When an unsupported (110) nanosheet comprising 3 cationic layers of c-HfO<sub>2</sub> (Fm-3m) (bare, held to its symmetry) is calculated with one-shot HSE06 on r²SCAN+rVV10 orbitals and geometries (remark: not checked against measurements), the ΔE<sub>bulk</sub> of the parent phase relative to the m-phase (P21/c) is 238.1 meV per cation.